Calculated properties

Zr₅Se₈ (Cm, no. 8) / r²SCAN+rVV10 / net moment: 0.0 μB/atom
CrRuP (Pnma) / r²SCAN / bulk modulus: 189 GPa
Ba₂SiTe₄ (P2₁/m, no. 11) / r²SCAN / electronic permittivity by r2SCAN: 6.25
Ag2ZnSnS4 (I-42m), (112) surface / r²SCAN+rVV10 / surface energy: 0.6 J/m2
La₂Co₃ (Cmce, no. 64) / r²SCAN / net moment: 0.0 μB/atom
Tl2PbBi (P4mm) / r²SCAN / energy of formation: 0.0 eV/atom
Mg₂HgTe₃ (Cc, no. 9) / HSE06+D3 / computed band gap: 2.2 eV
PdSeO3 (P21/m) / HSE06 / computed least direct gap: 3.16 eV